r2SCAN run on PtSe (space group R3m), +3% biaxial strain in the (0001) plane, other dimensions held finished: lowest optical phonon at the zone centre (negative if imaginary) = 68.80 cm⁻¹
HISS+SOC run on Sc3Co6CdIn2 (space group C2/m) finished: calculated band gap = 0.00 eV